We ran DFT (r2SCAN) on an In atom (bonded to 5 O; 3.54 Å from the defect) at an O vacancy (charge 0; the missing O was bonded to 2 In, 1 Ga and 1 Zn; nearest metals Zn at 1.6 Å, Ga at 1.7 Å, In at 2.4 Å, In at 2.6 Å and In at 3.5 Å) in non-crystalline In–Ga–Zn oxide with [In]:[Ga]:[Zn] = 2:3:1 (remark: not checked against measurements; a learned potential made the glass; with the core hole its sign may differ) and found that its initial-state indium 1s core-electron binding energy minus its mean value in the film without defects is 0.05 eV and its ΔE$_{B}$(In 1s, initial state) with respect to the same site in the defect-free cell is 0.09 eV.

When the gas-phase dissociative electron attachment e⁻ + Sc(NH2)(NEtMe)2 → Sc(NEtMe)2⁻ + NH2 is calculated with B2GP-PLYP-D3(BJ)//ωB97X-D3(BJ) (remark: not checked against measurements), the thermochemical reaction threshold ΔE(0 K) is 3.79 eV.

We ran B2GP-PLYP-D3(BJ)//ωB97X-D3(BJ) on the gas-phase dissociative ionization e⁻ + Si(NMe2)3(NEtMe) → Si(NMe2)2(NEtMe) + NMe2⁺ (rearranged) + 2 e⁻ (remark: not checked against measurements) and found that its thermochemical reaction threshold ΔE(0 K) is 9.95 eV.

When a Cl atom (bonded to 2 La of the surface; accepting 2 H bonds from O) of reacted HCl (split into Cl (on La) and H (on O)) on hydroxylated h-La$_{2}$O$_{3}$(0001) with 10.0 OH nm⁻² (adsorbed at an areal density of 0.83/nm²) is calculated with r2SCAN on r2SCAN+rVV10 geometries (remark: one of several forms of this termination; the surface is metastable, as it has a lower form; other products may be lower; a little less sure, as it converged slowly), the Bader charge on Cl in the core-hole state, including the charge of the hole is 0.00 e and the ΔN$_{Bader}$ of the adsorbate (core-hole state minus ground state, overestimates charge transfer) is 0.19.

We ran HSE06 on r2SCAN geometries on an H atom (neighbours Ga at 1.71 Å (which has 4 O), Zn at 1.74 Å (4 O); nearest O at 2.56 and 2.57 Å) at interstitial H (charge -1; as H on metal; nearest metals Ga at 1.7 Å, Zn at 1.7 Å, Ga at 3.0 Å, Ga at 3.1 Å and Ga at 3.2 Å) in amorphous Ga-Zn-O with Ga:Zn = 5:1 (remark: such values missed their lab check, which had only other elements; a learned potential made the glass; usually not the lowest form at this charge; includes a lasting rearrangement of the glass) and found that its ²H quadrupolar coupling constant (C_Q) is 0.072 MHz and its η (EFG) is 0.15.

We ran LAK on r2SCAN geometries on a Zn atom (bonded to 4 O; 2.64 Å from the defect) at interstitial H (charge -1; as a hydroxyl; nearest metals Zn at 2.4 Å, Ga at 2.4 Å, Zn at 2.5 Å, Zn at 2.6 Å and Ga at 2.6 Å) in non-crystalline In–Ga–Zn oxide with [In]:[Ga]:[Zn] = 1:3:6 (remark: such values missed their lab check; a learned potential made the glass; metals trap two of the electrons, and in HSE06 such forms are almost never as stable as charge +1; includes a lasting rearrangement of the glass; the sign means little, as η is near 1) and found that its ⁶⁷Zn quadrupolar coupling constant C_Q is -23.5 MHz.

We ran DFT (r2SCAN) on a Ga atom (bonded to 5 O; 3.24 Å from the defect) at an O vacancy holding one H (charge +1; as H on metal; the missing O was bonded to 1 In, 1 Ga and 1 Zn; nearest metals Ga at 1.9 Å, In at 2.1 Å, Zn at 2.2 Å, Ga at 3.5 Å and Zn at 3.6 Å) in non-crystalline In–Ga–Zn oxide with [In]:[Ga]:[Zn] = 1:4:1 (remark: such values missed their lab check; a learned potential made the glass) and found that its C_Q(⁷¹Ga) is -10.8 MHz and its η (EFG) is 0.73.

We ran harmonic transition-state theory on rev-vdW-DF2 on the decomposition of SiFI3* into SiFI2* and I* over the Mo/Si-terminated (110) facet of MoSi2 in its tetragonal phase (remark: this method missed its lab check on barriers; it probably has a faster way to split) and found that its log10(k$_{1}$/s⁻¹), forward step, T = 200 °C is 10.2, its log10(k$_{1}$/s⁻¹), forward step, T = 300 °C is 10.6, its log10(k$_{1}$/s⁻¹), forward step, T = 400 °C is 10.9, its log₁₀(k_−1/s⁻¹), reverse step, per site with θ = 1 for each reacting adsorbate, T = 300 °C is 4.0 and its reactive sticking coefficient at 300 °C (log10) is 0.0.